[PET-OMat-S (machine-learned potential)] 1T-PtSe2 (P-3m1), sheet, 1 layer (remark: doubtful: it includes the strain energy of another functional's geometry): E_form = -0.39 eV/atom
[r2SCAN+rVV10] Cd3Zn3S4Se2 (Cm, #8): average volume per atom = 23.0 Å3/atom
[DFT-HSE06] ordered Ba2.5Ca0.5Mg2(101) surface (P4/mmm, #123), slab thickness = 12.6 Å (remark: doubtful: it includes the strain energy of another functional's geometry): γ_surf = 0.47 J m-2
[TASK] TiPt2Ga(10-10) surface (P63/mmc, #194), slab thickness = 3.6 Å: density of states N(E) averaged over approximately E_F ± 0.2 eV = 0.869 states/eV per atom